DFT results

Within DFT-LDA, CaLaPb6 (space group Fm-3m) is found to have a bulk modulus of 55 GPa. Within Stillinger-Weber (force field), Zn3S2Te (space group R3m) is found to have a bulk modulus of 106 GPa.